Calculated properties

formula	symmetry	case	method	remark	result
bond cleavage in SiI3OCH3* to yield CH3O* and SiI3* on the Si-terminated HfSi(210) slab (bulk cell with b < c < a)	-	-	r2SCAN+rVV10//rev-vdW-DF2	not checked against measurements; an adsorbate has partly split	reaction energy with each species adsorbed separately -0.55 eV
(101)-oriented α-cristobalite SiO2 with a single-silanol surface concentration of 4.9 × 10¹⁴ cm⁻²	-	Sb atom (in C2H6NSb; bonded to N, and to O of the surface) of the adsorbed product of the step O-Sb(NMe2)2* + H → O-Sb(NMe2)* + HNMe2 (earlier: Sb(NMe2)3 binds at O-H and loses NMe2 as HNMe2), adsorbed at a surface density of 0.61 × 10¹⁴ per cm²	r2SCAN ΔSCF on r2SCAN+rVV10 geometries	its lab check passed, but had no case like this; its calibration, in a metal, may not carry over; the product may have lower forms; less sure, as electrons probably drifted into a level that the hole pulls down; about the mean of a spin-split line	Sb 3d5/2 core ionization energy (relative to the vacuum level of the surface with no adsorbate, calibrated using one experimental peak) 535.06 eV
rearranged form of bare β-Ga2O3(010), then modified (O replaced by 2 Cl: 2.9 per nm²)	-	recoil ejection of Cl from the surface, outermost Cl atom with 1 Cl-Ga bond to the surface, 5.041 eV recoil along the outward surface normal, 1.37 nm² cell, 0 K, single trajectory	r2SCAN molecular dynamics	-	outward normal displacement of Cl at t = 10.12 fs 0.51 Å; outward normal displacement of Cl at t = 22.29 fs 1.04 Å; outward normal displacement of Cl at t = 37.25 fs 1.55 Å; outward normal displacement of Cl at t = 55.08 fs 2.01 Å; outward normal displacement of Cl at t = 82.08 fs 2.51 Å; outward normal displacement of Cl at t = 118.08 fs 3.02 Å
rutile germania	-	rhodium on the germanium site (RhGe)	r2SCAN with HSE06 band edges	-	zero-phonon line (ZPL) for hole capture at q = -1 2.35 eV; lattice relaxation energy for hole capture by the -1 charge state 0.70 eV; mean energy of the phonons coupled to hole capture by a centre of charge -1 92 meV; lower bound on the electron–phonon coupling strength (Huang–Rhys S) for hole capture at defect charge -1 7.6; classical barrier ΔE_b for non-radiative hole capture in the -1 charge state 0.98 eV; luminescence band width at 300 K for capture of a hole by the defect with charge -1 0.62 eV
In-Ga-O in the amorphous phase (In:Ga at. ratio 1:2)	-	Ga atom (bonded to 5 O; 3.97 Å from the defect) at interstitial H (charge -1; as H on metal; nearest metals Ga at 1.6 Å, In at 1.9 Å, Ga at 2.9 Å, Ga at 3.3 Å and In at 3.6 Å)	DFT (r2SCAN)	not checked against measurements; a learned potential made the glass; usually not the lowest form at this charge; without the cell's charged background, about 0.2 eV higher per unit of positive charge; with the core hole its sign may differ	Ga 1s XPS binding energy shift (initial-state approximation) referenced to the mean of all Ga sites in the defect-free film 0.07 eV; Ga 1s BE shift (initial state only, same atom, defective minus pristine) -0.03 eV
ZrN	Fm-3m	in biaxial tension in (110), equal strains in the plane, free along its normal	DFT (r2SCAN)	past the first instability in r2SCAN	average biaxial true stress at 22% equibiaxial strain 50.7 GPa; average biaxial true stress at 24% equibiaxial strain 51.2 GPa; average biaxial true stress at 26% equibiaxial strain 51.5 GPa; average biaxial true stress at 28% equibiaxial strain 51.1 GPa; average biaxial true stress at 30% equibiaxial strain 50.5 GPa
beta-Si3N4	P63/m	Hf on Si's site next to Mg on Si's site, charge -1, spin 1/2, about Cs symmetry, nucleus: Hf with 5 N at 1.98 to 2.64 Å, part of the defect, 1.98 Å from the atom with the most spin	hybrid DFT (HSE06)	the isotropic part lacks core polarization	hafnium-177 hyperfine interaction tensor eigenvalue closest to zero -11.6 MHz; ¹⁷⁷Hf HFC principal value A_ii (second largest in magnitude) -34.2 MHz; ¹⁷⁷Hf HFC principal value A_ii (greatest in magnitude) -34.6 MHz
clean Ta(110) single-crystal surface	-	ordered monolayer of the phosphonic acid C12H11O3P (R-PO(OH)2 → RPO3H* + ½ H2, R = biphenyl-4-yl), surface density 3.72 molecules per nm², 2 in each cell	r2SCAN+rVV10 on rev-vdW-DF2 geometries	this kind of calculation missed its lab check; such changes were mostly too negative	work function shift relative to the uncoated surface -2.58 eV
bilayer of GaSe-type GaInS2 (S-Ga-In-S from the bottom) on ZrS2 in AbC AccA stacking	-	stacking sequence read from the bottom up, capital letters denote anions, lattice-matched by strain	rev-vdW-DF2	not checked against measurements	interlayer gap Δz between the interfacial atomic planes 3.013 Å; potential step ΔV (upper minus lower vacuum) -356.4 mV; interlayer C-mode frequency (rigid-layer approximation) 17.2 cm⁻¹; layer-breathing mode (LBM) frequency for rigid layers 35.2 cm⁻¹
diamond cubic Si	Fd-3m	Bi on Si's site next to interstitial N, charge +1, spin 1/2, about Cs symmetry, nucleus: Si with 1 N at 1.76 Å and 3 Si at 2.33 to 2.41 Å, 3.08 Å from the atom with the most spin	DD-PBE0 on HSE06 geometries	sensitive to the k-mesh	integrated spin magnetization in the atom's Voronoi volume 0.024 electrons
amorphous Ga-Zn oxide (Ga:Zn = 1:2)	-	O atom (bonded to 1 Ga and 3 Zn; 3.19 Å from the defect) at interstitial H (charge -1; as H on metal; nearest metals Zn at 1.6 Å, Zn at 1.7 Å, Zn at 2.9 Å, Zn at 3.1 Å and Ga at 3.2 Å)	DFT (r2SCAN)	not checked against measurements; a learned potential made the glass; usually not the lowest form at this charge; without the cell's charged background, about 0.2 eV higher per unit of positive charge; with the core hole its sign may differ	O 1s XPS binding energy shift (initial-state approximation) referenced to the mean of all O sites in the defect-free film -0.19 eV; O 1s BE shift (initial state only, same atom, defective minus pristine) -0.17 eV
Si-Si bond breaking in Si(OH)-Si by HF2⁻/NH4⁺ in water, corner site, ten-atom Si cage with H termination, (111)-face cluster model	-	3 extra explicit H2O, [preassociated etchant] = 1 M, associative mechanism	B3LYP-D4/C-PCM	this method missed its lab check	free-energy increase ΔG at 25 °C between the two states identified by ωB97M-V as setting the barrier 83.5 kJ/mol